When F-decorated Σ27 (115)[1-10] STGB in face-centered cubic Cu (substituting for Cu, 1.0 solute atoms per nm²) is calculated with DFT-r2SCAN (remark: may depend on the cell's size), the shortest F–Cu interatomic distance is 2.12 Å, the Bader partial charge on the F solute is -0.76 e and the solute-induced expansion normal to the boundary (relative to the clean boundary) is 0.00 Å.